DFT results

A free-standing (111) nanofilm (thickness 1.84 nm) of aluminum (Fm$\bar{3}$m) (8-monolayer film, J ∥ [10$\bar{1}$], 300 K) was studied in DFT (r2SCAN) (remark: not checked against measurements), where its specific ballistic conductance G$_b$/A equals 1.19 ×10¹⁵ S/m² and its relative conductivity σ/σ$_{bulk}$ (constant-τ approximation, same τ for both) equals 0.714.